Computed values

CuInMg2S4 in Pmn21, No. 31 by HSEsol -> atomic volume 21.6 Å3/atom
Sn3SrTe4 in R-3m, No. 166, no spin by r2SCAN+rVV10 -> calculated minimum direct band gap 0.40 eV
Ga8Ir3Tb3 in Immm, No. 71 by r²SCAN -> bulk modulus 111 GPa
AuIn5S4Se4 in Cmm2, No. 35 by r2SCAN+rVV10 -> calculated minimum direct band gap 0.82 eV
Ca2Ga2Si2Sr in Immm, No. 71 by r²SCAN -> shear modulus 43 GPa, tensile modulus 101 GPa
AgGaSe3Zn in Cm, No. 8 by HSE -> total magnetic moment per atom 0.00 μB/atom
Bi2LaRh(113) in P4/nmm, No. 129 by r2SCAN+rVV10 -> electron work function 3.72 eV
O8PbSi3 in P3221, No. 154 by r²SCAN -> density ρ 4.16 g cm⁻³, formation energy ΔE_cp relative to the most competing phases 118 meV/atom, cohesive energy E_c 5.69 eV atom⁻¹
orthorhombic zinc germanium nitride by r²SCAN -> ε_elec from r2SCAN 5.54
geikielite (MgTiO3) in R-3 by PBE0, of the electrons alone, at long wavelengths -> refraction index 2.021, birefringence Δn 0.234 [experimental value: refractive index = 2.19 (geikielite (hexagonal), mean index)]
In5Te in P-1, No. 2 by r2SCAN+rVV10 -> density ρ 7.05 g cm⁻³, cohesive energy E_c 2.73 eV atom⁻¹, DOS at E_F 0.35 per eV per atom
VBO4 in C2221 by r²SCAN -> total magnetic moment per atom 0.00 μB/atom